Relaxed structures from a DFT study of the reaction Si3H8* → SiH3SiH2SiH2* + H* on Si-terminated Mo3Si(110) precovered with 8.9 Cl per nm²

They can include metastable forms and reference structures, such as a clean host or a free molecule. Learned potentials proposed many of the starting structures, and made any amorphous part.

A slab (Cl12Mo48Si24), relaxed in rev-vdW-DF2 with the first 32 atoms held:
84
Lattice="11.9807 0 0 -3.9936 11.2955 0 0 0 27.5" pbc="T T F"
Si 5.99 0 6
Si 9.984 1.412 6
Si 1.997 2.824 6
Si 5.99 4.236 6
Si -1.997 5.648 6
Si 1.997 7.06 6
Si 5.99 8.472 6
Si -1.997 9.884 6
Mo 0.499 0.706 6.865
Mo 3.494 0.706 6.865
Mo -0.499 3.53 6.865
Mo 8.486 3.53 6.865
Mo 4.493 6.354 6.865
Mo 7.488 6.354 6.865
Mo 0.499 9.178 6.865
Mo 3.494 9.178 6.865
Mo 7.987 0.706 7.729
Mo 5.99 2.118 7.729
Mo 3.994 3.53 7.729
Mo 1.997 4.942 7.729
Mo 0 6.354 7.729
Mo -1.997 7.766 7.729
Mo 7.987 9.178 7.729
Mo 5.99 10.589 7.729
Mo 1.498 2.118 8.594
Mo 10.483 2.118 8.594
Mo 6.489 4.942 8.594
Mo 9.485 4.942 8.594
Mo 2.496 7.766 8.594
Mo 5.491 7.766 8.594
Mo -1.498 10.589 8.594
Mo 1.498 10.589 8.594
Si 4.014 1.433 9.45
Si 7.976 2.814 9.409
Si -0.013 4.231 9.434
Si 3.978 5.629 9.401
Si 8.014 7.074 9.446
Si -0.012 8.45 9.404
Si 4 9.907 9.424
Si -3.987 11.289 9.415
Mo 9.434 0.66 10.318
Mo 2.568 3.583 10.348
Mo 6.564 9.254 10.348
Mo 6.528 0.773 10.397
Mo 5.439 3.48 10.387
Mo 1.384 6.244 10.36
Mo -1.458 6.453 10.393
Mo -2.526 9.09 10.396
Mo 3.968 7.753 10.996
Mo 2.014 0.709 11.077
Mo -0.022 2.085 11.142
Mo 9.971 3.491 11.133
Mo 7.958 4.939 11.089
Mo 6.005 6.404 11.104
Mo 1.973 9.142 11.071
Mo 0.009 10.594 11.1
Mo 3.64 5.119 12.007
Mo 4.36 10.5 12.02
Mo 7.594 2.3 12.056
Mo 7.589 10.716 12.063
Mo 4.585 2.027 12.234
Mo 0.295 4.632 12.197
Mo 8.349 7.728 12.204
Mo -0.314 7.986 12.177
Si 9.946 5.548 12.644
Si 2.056 7.083 12.621
Si 1.979 2.775 12.652
Si 5.78 8.445 12.668
Si 9.933 1.346 12.834
Si 6 4.504 12.823
Si -1.832 10.059 12.783
Si 1.918 11.019 12.811
Cl 6.347 2.141 14.133
Cl 7.568 9.203 14.109
Cl 2.998 6.171 14.332
Cl 4.554 9.248 14.328
Cl 9.077 6.312 14.414
Cl 3.044 2.43 14.47
Cl -0.116 7.82 14.502
Cl 0.199 4.511 14.555
Cl -1.813 10.575 14.815
Cl 1.671 10.559 14.843
Cl 10.184 1.582 14.913
Cl 6.103 5.12 14.852
